PBEsol gives the band of the Si-H stretch of SiH bonded to three Si (the higher in wavenumber of 2 such; one mode per cell) at the reacting site after the step Si-H* + Hf(MeCp)2Me(OMe) → Si-Hf(MeCp)2(OMe)* + CH4 on Si(100)-(2×1), with one H on each dimer atom (1.2 nm² cell) (remark: the product may have lower forms) a ⟨d⟩ of the stretching bonds of 1.501 Å.